Calculated properties

* C2NbTi [P4/mmm]: r2SCAN modulus of the niobium nuclear quadrupole coupling e²Qq/h 9.13 MHz, highest-frequency Nb NQR line 1.52 MHz
* CNb3Zn3 [Fd-3m]: r2SCAN second-order elastic constant C11 311 GPa, second-order elastic constant C12 106 GPa, second-order elastic constant C44 125 GPa
* Cl4InLiMn [P21/m]: r2SCAN+U+rVV10 shifted to the HSE06 gap principal refractive index at 589 nm (6° from a) 1.96, n (E ∥ b, λ = 589 nm) 1.96, index of refraction at 589 nm almost perpendicular to the ab-plane 2.03
* In3IrSc3Sn2 [P-62m]: r2SCAN σ_abs/V for a small spherical nanoparticle in water at λ = 400–700 nm 9.0 μm²/μm³, σ_abs/V for a small spherical nanoparticle in water at λ = 700–1350 nm 3.5 μm²/μm³
* Ca2Ge3MgPt2 [Cm]: r2SCAN maximum ρλ over the transport axes 35.0 ×10⁻¹⁶ Ω m²
* Cs2H6Mn [P63mc]: r2SCAN electron effective mass 11.00 mₑ
* Fe5V4Zn [P4/mmm]: r2SCAN number of 3d electrons per vanadium atom in filled states 3.9, normalized first moment of the occupied V 3d projected density of states about E_F -2.42 eV, number of 3d electrons per iron atom in filled states 6.8, normalized first moment of the occupied Fe 3d projected density of states about E_F -2.88 eV, number of 3d electrons per zinc atom in filled states 9.9, normalized first moment of the occupied Zn 3d projected density of states about E_F -7.53 eV
* Al12Mg16Pt [Cm]: r2SCAN formation energy from the elements -0.1 eV atom⁻¹
* Au2Ba2Cu [C2/m]: r2SCAN maximum ρλ over the transport axes 34.0 ×10⁻¹⁶ Ω m²
* B4LuNb [P6/mmm]: r2SCAN bare intraband plasma frequency ħω_p 4.50 eV, unscreened plasma energy (minimum over polarisation directions) 3.55 eV, lowest volume plasmon energy E_p 21.35 eV, α_s (opaque sample) 45 %, T_vis of a 10 nm film 22 %, hyperbolic bandwidth 0.00 eV
* CuPtRhS4 [Imma]: r2SCAN DOS effective mass m_d* of the conduction band 1.3 mₑ, N_C (300 K) 3.5e+19 cm⁻³, splitting between the lowest and second-lowest conduction bands 0.00 eV, m_h* 2.1 mₑ, valence-band density-of-states effective mass 10 mₑ, VB effective density of states at 300 K 8.2e+20 cm⁻³
* NbSe4Zr [C2/m]: r2SCAN+rVV10 position of the reflectivity dip 440 nm, reflectance at the dip 23 %
* IrTiV2 [P42/mmc]: r2SCAN DOS(E_F) (with SOC) 0.64 per eV per atom, cohesion energy calculated with SO coupling 5.65 eV atom⁻¹
* In3LiRh4 [I4/mmm]: r2SCAN plasma energy ħω_p 5.41 eV, √⟨v_F²⟩ 7.26 ×10⁵ m/s, ρ_0λ product 13.2 ×10⁻¹⁶ Ω m², min. plasma freq. 5.29 eV, plasma frequency along the direction where it is highest 5.47 eV, ρλ product along the best axis 12.9 ×10⁻¹⁶ Ω m²
* Ga5LaRh [P4/mmm]: r2SCAN real permittivity ε′ at 633 nm -2.6, absorptive part ε_2 of the complex permittivity for 633 nm light 24
* Ca3Zr2SnN6 [C2/m]: r2SCAN average Ca Bader charge 1.45 e, average Zr Bader charge 2.35 e, average Sn Bader charge 1.97 e, average N Bader charge -1.84 e